When Ag2HgSiTeSe3 [Pmn21] is calculated with PBEsol, the highest zone-centre vibration of the computed cell is 405.0 cm⁻¹ and the energy of mixing from Ag2HgSiTe4 and Ag2HgSiSe4 in the Pmn21 structure is 12.07 meV/atom. When AlGaP2O8 [C2] is calculated with r2SCAN, the highest zone-centre vibration of the computed cell is 1208 cm⁻¹ and the energy of mixing from GaPO4 and AlPO4 in the C2221 structure is 0.212 meV/atom. We ran r2SCAN on AuCrS2 [R-3m] (+1% biaxial strain in the (10-10) plane) and found that its highest zone-centre vibration of the computed cell is 416.1 cm⁻¹, its largest spin moment on one atom is 2.880 μB, its energy relative to the unstrained cell is 2.744 meV/atom and its mean in-plane stress, positive in tension is 2.262 GPa. When Cu2GaBTe2Se2 [C2] is calculated with LDA, the highest zone-centre vibration of the computed cell is 539.1 cm⁻¹. When Ca3ZnV2O8 [R-3m] is calculated with r2SCAN (remark: doubtful: the run may have ended in a false, metastable or unconverged electronic or spin state), the highest zone-centre vibration of the computed cell is 736.9 cm⁻¹. We ran PBEsol on SrSc2O4 [Fd-3m] and found that its highest zone-centre vibration of the computed cell is 627.0 cm⁻¹. We ran r2SCAN on InAl3P4 [Pmm2] and found that its highest zone-centre vibration of the computed cell is 443.4 cm⁻¹. We ran optB88-vdW on PdSiS3 [C2/m] and found that its highest zone-centre vibration of the computed cell is 552.4 cm⁻¹.